## V2CrRbO7 (space group P2/c)
r²SCAN+U results
mean spins with what they induce (Cr): 3 μB

## Ti3Bi (space group Pm-3n)
r2SCAN meta-GGA results
mean spins with what they induce (Ti): 0.88 μB

## MnSbF2 (space group R-3m)
r2SCAN meta-GGA results
mean spins with what they induce (Mn): 4.93 μB

## nickel chromite (space group Ima2)
r2SCAN meta-GGA results
mean spins with what they induce (Ni): 1.89 μB

## CrCoRb2Se4 (space group Fddd)
r2SCAN meta-GGA results
remark: With all its spins parallel, the crystal lies 36 meV per spin above this order in r2SCAN+rVV10, which is far less than in the model. So its spins don't follow the model, and none of these values can be relied on
mean spins with what they induce (Co): 2.74 μB
mean spins with what they induce (Cr): 1.78 μB

## IrO9Se3 (space group Cc)
r²SCAN+rVV10 results
mean spins with what they induce (Ir): 1 μB

## KNaRhF6 (space group P312)
r2SCAN meta-GGA results
mean spins with what they induce (Rh): 1 μB

## InCu2YBa2O7 (space group P4/mmm)
r2SCAN meta-GGA results
mean spins with what they induce (Cu): 0.60 μB